First-principles data

Task: estimate the transition-state theory on rev-vdW-DF2//r2SCAN+rVV10 result for the reaction Ru(acac)2(CO)2 → Ru(acac)2(CO)* + CO* (Ru(acac)2(CO)2 = bis(acetylacetonato)dicarbonylruthenium) at a full inhibitor layer of butanethiol (bound by BuSH → C4H9S* + ½ H2; 5.7 per nm²) on clean ruthenium (0001) surface (1.57 nm² cell, gas at 10 Pa) (remark: not checked against measurements; a surface atom is drawn up, over an unknown barrier; from a constrained structure, not a true saddle; the final products' energy is unknown; with estimated vibrations).
Answer: base-10 logarithm of the per-site net rate in s⁻¹ at 150 °C, assuming no competing reactions -69.1, base-10 logarithm of the per-site net rate in s⁻¹ at 250 °C, assuming no competing reactions -56.6 and base-10 logarithm of the per-site net rate in s⁻¹ at 350 °C, assuming no competing reactions -48.0

Task: estimate the transition-state theory on optB88-vdW//r2SCAN+rVV10 result for the reaction Ru(tmm)(CO)3 → Ru(tmm)(CO)2* + CO* (Ru(tmm)(CO)3 = tricarbonyl(trimethylenemethane)ruthenium) at a full inhibitor layer of 1,3-diisopropylimidazol-2-ylidene (bound by IiPr → C9H15N2* + ½ H2; 1.7 per nm²) on bare TiN(100) (1.78 nm² cell, gas at 10 Pa) (remark: not checked against measurements; from a constrained structure, not a true saddle; its electronic state is in doubt; the product can fall back, so it assumes a further step that takes 1 s; with estimated vibrations).
Answer: base-10 logarithm of the per-site net rate in s⁻¹ at 150 °C, assuming no competing reactions -11.0, base-10 logarithm of the per-site net rate in s⁻¹ at 250 °C, assuming no competing reactions -11.5 and base-10 logarithm of the per-site net rate in s⁻¹ at 350 °C, assuming no competing reactions -11.8

Task: estimate the transition-state theory on rev-vdW-DF2//r2SCAN+rVV10 result for the reaction Ru(PhEt)(Et-chd) → Ru(PhEt)* + Et-chd (Ru(PhEt)(Et-chd) = (1-ethyl-1,4-cyclohexadiene)(ethylbenzene)ruthenium) on amorphous SiO2 surface with 4.1 F atoms per nm² (1.45 nm² cell, gas at 10 Pa) (remark: this method missed its lab check on sticking probabilities; a higher saddle may lie on the way; a lower path may exist; a structure isn't fully relaxed; an unconfirmed saddle; an upper limit; crowded by its periodic images; one patch of a glass that a learned potential made; the slab has a lower form).
Answer: base-10 logarithm of the per-site net rate in s⁻¹ at 150 °C, assuming no competing reactions -29.8, base-10 logarithm of the per-site net rate in s⁻¹ at 250 °C, assuming no competing reactions -23.1, base-10 logarithm of the per-site net rate in s⁻¹ at 350 °C, assuming no competing reactions -18.5 and base-10 logarithm of the per-site net rate in s⁻¹ at 450 °C, assuming no competing reactions -15.2

Q: What does transition-state theory on optB88-vdW//r2SCAN+rVV10 give for the reaction MoCl5 → MoCl5* (between the inhibitors) at a full inhibitor layer of butanethiol (bound by BuSH → C4H9S* + ½ H2; 6.1 per nm²), less one molecule per cell, on clean tungsten (110) surface (1.48 nm² cell, gas at 10 Pa) (remark: not checked against measurements; from a constrained structure, not a true saddle; the adsorbed precursor is ionized, so this holds only at about one per cell; the inhibitors move aside, over an unknown barrier; the reference layer relaxed to a lower form; the top may be a constrained point on the way into the layer; with estimated vibrations)?
A: The base-10 logarithm of the per-site net rate in s⁻¹ at 250 °C, assuming no competing reactions is 4.1, the base-10 logarithm of the per-site net rate in s⁻¹ at 400 °C, assuming no competing reactions is 4.1 and the base-10 logarithm of the per-site net rate in s⁻¹ at 550 °C, assuming no competing reactions is 4.0.